First-principles data

r²SCAN predicts that an O atom (bonded to 1 Ga and 3 Zn; 3.65 Å from the defect) at interstitial H (charge +1; as a hydroxyl; nearest metals In at 2.5 Å, In at 2.7 Å, In at 2.7 Å, Ga at 2.7 Å and Ga at 2.8 Å) in amorphous InGaZnO4 (remark: not checked against measurements; a learned potential made the glass; without the cell's charged background, about 0.2 eV higher per unit of positive charge; with the core hole its sign may differ) has an initial-state O 1s binding energy relative to the average for oxygen in the defect-free film of -0.22 eV and an initial-state chemical shift of the O 1s XPS binding energy from the same atom's defect-free value of 0.02 eV.